| Crystal | Symmetry | Case | Functional | Remark | Result |
|---|---|---|---|---|---|
| Cu4IrHf | F-43m | Nb replacing Hf, 1 in 4 | HSE | doubtful: it includes the strain energy of another functional's geometry | substitution energy 0.7 eV |
| RuB | P-6m2 | N substituting for B, 5.56% N | r²SCAN | - | cell length a 2.871 Å; length of lattice vector c 2.822 Å; average distance from the dopant site to its 6 nearest neighbors 2.150 Å; relative variation of the volume per atom -0.111 % |
| PdBa2PH (100) surface | P21/m | 13.0 Å film | LDA | - | electron affinity χ 1.7 eV |
| TiIn2F6 | C2/m | - | r²SCAN | doubtful: it relaxed to a cell whose proportions differ from the given one's by over 8% | electron effective mass m* 2.04 mₑ |
| BiAg2SbO2S2 | Imma | - | r2SCAN+D4 | doubtful: it includes the strain energy of another functional's geometry | enthalpy of mixing ΔH_mix from the P4/nmm end members AgBiOS and AgSbOS -16.51 meV atom⁻¹ |
| Pt3PdCoNiSi6 | Pm | - | r²SCAN | - | heat of formation -0.5 eV atom⁻¹ |
| Pd3K2Te4 (001) surface | Fmmm | 13.5 Å film | HSE | - | electron affinity χ 2.9 eV |
| ThSi2 | P6/mmm | (11-20) surface, 12.3 Å film | HSE | - | WF 3.6 eV |
| Ta2Se5 | Pmmn | - | rev-vdW-DF2 | - | average volume per atom 32 Å³ per atom |
| Ag2GeS2Te | Imm2 | (100) surface, 4.1 Å film | HSE | - | calculated smallest direct gap 2.385 eV |
| CaPdAgSi2 | I-4m2 | (100) surface, 6.3 Å film | HSE | doubtful | D(E) averaged from about 0.2 eV below to about 0.2 eV above EF 0.439 states/eV per atom |
| Mg2Si | Fm-3m | neutral Mg vacancy, 48-atom cell, Si-rich | LAK | doubtful | E_f 1.8 eV |
| AgCu2Al4 | R-3m | (10-11) surface, 12.0 Å film | LDA | doubtful: it includes the strain energy of another functional's geometry | specific surface energy 1.3 J/m2 |
| AuCu5Sn4 | P1 | neutral Cu interstitial, 30-atom cell | r2SCAN+SOC | - | D(E) averaged from about 0.4 eV below to about 0.4 eV above EF 0.304 states/eV per atom |
| TaMoSi | Ima2 | (010) surface, 6.0 Å film | r2SCAN+SOC | - | D(E) averaged from about 0.2 eV below to about 0.2 eV above EF 0.727 states/eV per atom |
| NbHfSeSTe2 | P1 | - | vdW-DF3-opt1 | doubtful: the average over energy may be far from the value at the Fermi level itself, and can even change the other way | D(E) averaged from about 0.4 eV below to about 0.4 eV above EF 0.497 states/eV per atom |
| Mg4Au2Sn | R-3m | - | PET-MAD-S 1.6 (machine-learned potential) | - | heat of formation -0.4 eV atom⁻¹ |
| In4AlCu3Ni2 | Cm | - | LDA | doubtful: it includes the strain energy of another functional's geometry | heat of formation -0.1 eV atom⁻¹ |
| Ni2PtFe3 | P4/mmm | - | SevenNet-0 (machine-learned potential) | - | bulk modulus 191 GPa |
| Ti3LiO6 | R3 | neutral Ti vacancy defect (site 2 of 3), 40-atom cell, from the pure elements | r²SCAN | - | E_f 3.0 eV |
| BiGd6O12 | R-3 | neutral O vacancy defect (next to 1 Bi), 38-atom cell, from the pure elements | GGA-PBEsol | - | E_f 1.2 eV |
| PtMgSi | Pnma | Al replacing Si, 1 in 16 | r2SCAN+D3(BJ)+SOC | - | D(E) averaged from about 0.4 eV below to about 0.4 eV above EF 0.274 states/eV per atom |
| PbGeI4 | C2/m | Al replacing Pb, 25% Al | r²SCAN | - | net spin magnetic moment per cell 1 μ_B; largest single-site spin moment (m_max) 0.446 μ_B |
| Ga4N3P | - | thin (11-20)-oriented layer, about 8 Å thick (on the ordered crystal's own axes) | HSE12 | - | calculated smallest direct gap 1.548 eV |